Q: What does r2SCAN give for the asymmetric 43.2° grain boundary (5 -8 4)/(-10 -2 1) (Σ35) in bcc W?
A: The maximum interstitial hole radius, hole centre to nearest atom centre is 2.21 Å.